compound	space group	case	theory	result
Al1 As2 In2 P1	No. 156	-	r²SCAN	enthalpy of formation -0.45 eV atom⁻¹
FeSbS	P21/c	-	PET-OMAD-S (machine-learned potential)	bulk modulus B 132 GPa
Co1 Fe1 Ga1 V1	No. 216	(001) in-plane biaxial strain of +1.6%	PBEsol	near-Fermi-level density of states (DOS, window half-width ≈ 0.2 eV) 0.783 states/eV per atom; average vF 1.536 10⁵ m/s; near-EF spin polarization 76.61 %; highest spin moment of any atom 0.547 μB; strain energy 2.672 meV/atom; direction-averaged in-plane stress σip (positive for tension) 2.809 GPa
SnTe2	P63/mmc	on the lattice of TiTe2	LDA	lowest ω_opt(Γ) (< 0 if imaginary) 44.04 cm-1
Cs1 I4 In2 Tl1	No. 10	uniaxially strained by -0.5% along [010]	r²SCAN	lattice parameter along the a axis 8.843 Å; length of lattice vector b 5.063 Å; unit cell dimension c 8.858 Å; ρ 4.762 g/cm3; mean nearest-neighbour distance 3.538 Å; shortest bond length from In to its first coordination sphere 3.468 Å
ordered Ga2Te1.5Se1.5	No. 1	P = 6 GPa	r²SCAN	static dielectric constant ε0 12.2
C4 Ta3 Zr1	No. 47	-	HSE06	lowest ω_opt(Γ) (< 0 if imaginary) 89.35 cm-1
ZnAu3	Pm-3m	-	PBEsol	second-order elastic constant C44 30.88 GPa; ν (Hill average) 0.435; longitudinal wave speed cL in a polycrystal 3.351 km s⁻¹; S-wave velocity of the polycrystalline material 1.139 km s⁻¹; Debye temperature derived from elastic moduli 152.2 K